Calculated properties

amorphous indium aluminum oxide with In:Al = 2:1 | DFT (r2SCAN) (remark: a learned potential made the glass; not checked against measurements) | percentage of 2-coordinated O: 0 % | percentage of 3-coordinated O: 58 % | percentage of 4-coordinated O: 42 % | percentage of 5-coordinated O: 0 %
amorphous In-Ga-Zn-O (In:Ga:Zn = 3:1:2), Zn atom (bonded to 4 O at 1.91 to 2.00 Å) (the lower in coupling of 2 such), pristine structure from quench run 1 | r2SCAN with semicore states (remark: such values missed their lab check; a learned potential made the glass) | C_Q (e²qQ/h) of ⁶⁷Zn: 14.3 MHz
anatase TiO2(001) hydroxylated to 4.7 terminal OH groups/nm², Cl atom (in Cl3Ti; bonded to Ti; one of 2 alike) of the adsorbed product of the step O-H* + TiCl4 → O-TiCl3* + HCl, surface concentration Γ = 0.78 nm⁻² | r2SCAN on r2SCAN+rVV10 geometries (remark: the real surface's full reconstruction is left out; the product may have lower forms) | net Bader charge of the chlorine atom in the ground state: -0.57 e | QTAIM charge of Cl in the presence of the core hole, including the hole's charge: 0.09 e | Bader electrons gained by the adsorbate upon core-hole creation (overestimates the charge transfer): 0.24 | highest minus lowest initial-state Cl 2p3/2 core-level shift (CLS) among like atoms: 0.19 eV
wurtzite Zn0.67Mg0.33O:Y with 4.17% cation-site substitution and 2.08% of cation sites vacant for charge compensation, no applied stress, one SQS realization with cell contents Zn29Mg16Y2O48 | hybrid DFT (HSE06) (remark: not checked against measurements) | ε_⊥(0) relative to c at fixed strain: 7.13 | low-frequency dielectric constant for E ∥ c, clamped cell: 9.33
amorphous In-Ga-Zn-O (In:Ga:Zn = 1:4:1), Zn atom (bonded to 4 O at 1.88 to 2.19 Å), pristine structure from quench run 2 | HSE06 on r2SCAN geometries (remark: such values missed their lab check; a learned potential made the glass) | C_Q (e²qQ/h) of ⁶⁷Zn: 47.4 MHz
adsorbate-free Ag(111) surface, ordered monolayer of the thiol C6H5F9S (R-SH → RS* + ½ H2, R = 1H,1H,2H,2H-perfluorohexyl) | BEEF-vdW on rev-vdW-DF2 geometries (remark: not checked against measurements; without the metal adatoms that real thiolates bind; a small difference, which magnifies errors) | ΔE_rxn per additional molecule for a coverage change from 2.32 to 2.78 nm⁻² (exothermic if negative): -1.0 eV | ΔE_rxn per additional molecule for a coverage change from 2.78 to 3.47 nm⁻² (exothermic if negative): -1.0 eV
gas-phase reaction Al(CH3CH(CH2)CH3)2(MeCp) → AlH(CH3CH(CH2)CH3)(MeCp) + CH3C(CH2)CH3 | CCSD(T)//PBE0-D3(BJ) (remark: the same calculation in ωB97M-V missed its lab check on main-group barriers) | activation enthalpy at 298 K (one step): 139.7 kJ/mol
Pca2_1 Hf0.5Zr0.5O2 (101) slab in vacuum (8 cation layers), polar axis [001], Hf planes alternating with Zr planes, NH-for-O substitution at a coverage of 3 per 37 Å² on each surface | r2SCAN+rVV10 (remark: not checked against measurements; it may have no barrier to the lower form; only metastable) | mean bond length of N bound to 4 cations (inside the film): 2.15 Å | mean Bader charge of N bound to 4 cations (inside the film): -1.66 e
diamond cubic Si [Fd-3m], complex of the carbon interstitial and the hydrogen interstitial, charge -1, C1 symmetry, local vibrational mode: the 3rd highest of 6, a bend or wag of H across its bond to C | HSE06 at r2SCAN's lattice | harmonic vibrational frequency (64-site supercell, single k-point): 957 cm-1
hydroxylated (-111) surface of monoclinic ZrO2 with 4.5 bridging OH groups per nm², C atom (in C5HF6O2; bonded to O and 2 C; one of 2 alike) of reacted hexafluoroacetylacetone (enol) (split into C5HF6O2 (on Zr) and H (on O)), surface concentration Γ = 0.75 nm⁻² | r2SCAN on r2SCAN+rVV10 geometries (remark: other products may be lower) | net Bader charge of the carbon atom in the ground state: 0.94 e | highest minus lowest initial-state C 1s core-level shift (CLS) among like atoms: 0.07 eV
pair of neutral Ti and Au atoms in vacuum, lowest electronic state found, head-on collision, vs. center-of-mass energy | scalar-relativistic Hartree-Fock (remark: not checked against measurements) | minimum internuclear distance at a collision energy of 1 eV: 2.053 Å | minimum internuclear distance at a collision energy of 3 eV: 1.933 Å | minimum internuclear distance at a collision energy of 10 eV: 1.671 Å | minimum internuclear distance at a collision energy of 30 eV: 1.393 Å | minimum internuclear distance at a collision energy of 100 eV: 1.105 Å | minimum internuclear distance at a collision energy of 300 eV: 0.868 Å
otherwise H-covered Si(001)-2×1, reaction NH3(g) → NH2* + H* (dissociative adsorption) at the two atoms of one dimer (bare Ge and bare Ge), 2.36 nm² cell | transition-state theory on ωB97M-V//r2SCAN+rVV10 with a CCSD(T) cluster correction (remark: r2SCAN+rVV10 missed its lab check on barriers) | log10[k(800 °C)/s⁻¹], starting from the adsorbed state: 6.7 | log10[k(1000 °C)/s⁻¹], starting from the adsorbed state: 7.6